Formula; Symmetry; Case; Theory; Remark; Electron work function [eV]
TaHfSi; I4/mmm, tetragonal; (001) surface plane, slab thickness = 21.7 Å; HSEsol; -; 3.3
Al5Ni2Rh2Ir; R3m, rhombohedral; (11-20) surface plane, slab thickness = 8.3 Å; r²SCAN; -; 5.0
Ag4Ti; I4/m, tetragonal; (100) surface plane, slab thickness = 9.6 Å; PBEsol; -; 4.5
Y2SbTe; R-3m, rhombohedral; (11-20) surface plane, slab thickness = 6.5 Å; r²SCAN; -; 3.4
Ti2CoS4; C2/m, monoclinic; (001) surface plane, slab thickness = 10.2 Å; r²SCAN; -; 5.1
CaZnIn4; -; (110) film, about 13 Å thick (on the ordered crystal's own axes), with Mg for the outermost Ca; HSE06; -; 4.0
Cr3CAs; Cmcm; (110) surface, 5.6 Å film; r²SCAN; "not the ground state; doubtful"; 4.0
InPt4; I4/m, tetragonal; (100) surface plane, slab thickness = 6.3 Å; HISS; -; 5.0
ZnCoRhTa; I-4m2, tetragonal; (100) surface plane, slab thickness = 8.0 Å; LDA; -; 4.5
Sc2ZnGa; -; (110) film, about 9 Å thick, with In for the outermost Ga; WC; -; 3.9
AlPt2MgCa; I-4m2, tetragonal; (100) surface plane, slab thickness = 12.3 Å; HSE06; -; 3.6
IrRuLa4; Cmmm, orthorhombic; (100) surface plane, slab thickness = 14.1 Å; HSE06; -; 2.6
Sn4CaSe6; Cmm2, orthorhombic; (100) surface plane, slab thickness = 8.7 Å; PBEsol; -; 4.9
Hf4CN; Cmmm; (010) surface, 15.1 Å film; r²SCAN; -; 3.5
ZnAuGe; F-43m, cubic; (110) surface plane, slab thickness = 4.3 Å; HSE06; -; 4.6
HfTa2TiSe8; -; Br substituting for Se (site 1 of 8) in a sheet, 1 in 32; PBEsol; -; 5.1
Ta3MoAs3P; Cm; (010) surface, 6.7 Å film; PBEsol; -; 4.8
Pu2Pd2In; P4/mbm; (100) surface, 11.1 Å film; LDA; not the ground state; 3.4
TiTe4; -; (110)-oriented film, thickness ≈ 14 Å, Se substituted for the outermost Te; vdW-DF2; -; 5.0
InIr2Zr; I4/mmm, tetragonal; (100) surface plane, slab thickness = 4.3 Å; PBEsol; -; 4.3
MoNi8; I4/mmm; (100) surface, 7.4 Å film; r²SCAN; doubtful; 4.7
MoW2Nb2; Fmm2, orthorhombic; (110) surface plane, slab thickness = 5.2 Å; HSE06; -; 4.0
SrLa4Pt4; I4/m; (100) surface, 4.8 Å film; PBEsol; -; 3.1
Ca2Cu3Ge; P63/mmc; (10-10) surface, 13.8 Å film; PBEsol; -; 2.7
Rh2Cr; Cmcm, orthorhombic; (010) surface plane, slab thickness = 20.5 Å; r²SCAN; -; 5.0
CaPdCd; Pnma; (001) surface, 8.4 Å film; optB88-vdW; -; 3.1
NbMn2; P63/mmc; (10-10) surface, 4.1 Å film; LDA; doubtful; 3.9
Pt5Rh; Cmmm, orthorhombic; (100) surface plane, slab thickness = 9.7 Å; HSE06; -; 5.7
AlAu; I4/mcm, tetragonal; (101) surface plane, slab thickness = 10.5 Å; PBEsol; -; 4.2
Ni2HfAs2; P-3m1, trigonal; (11-20) surface plane, slab thickness = 5.9 Å; r²SCAN; -; 4.6
AlIr3V2; P4/mmm, tetragonal; (110) surface plane, slab thickness = 7.9 Å; rMS-RPBEl; -; 4.8
Al4Cu2Fe; R-3m, rhombohedral; (10-11) surface plane, slab thickness = 10.5 Å; r²SCAN; -; 4.1